DFT results

* wurtzite AlN (P63mc), C on N's site next to a vacancy of N, charge -1, spin 1/2, about Cs symmetry, nucleus: Al with 3 N at 1.90 to 1.95 Å, with the most spin, mean of 2 alike: r2SCAN on HSE06 geometries (remark: the isotropic part lacks core polarization) isotropic hyperfine parameter a for ²⁷Al 166 MHz, ²⁷Al dipolar hyperfine coupling b (A∥ = a_iso + 2b) 16.1 MHz
* alpha-Al2O3 (R-3c), Ge_Al-H_i associate, charge -1, spin 1/2, about C3 symmetry, nucleus: Al with 6 O at 1.80 to 1.99 Å, 3.83 Å from the atom with the most spin, mean of 3 alike: DD-PBE0 on HSE06 geometries (remark: the isotropic part lacks core polarization) isotropic hyperfine parameter a for ²⁷Al 3.54 MHz, ²⁷Al dipolar hyperfine coupling b (A∥ = a_iso + 2b) 0.55 MHz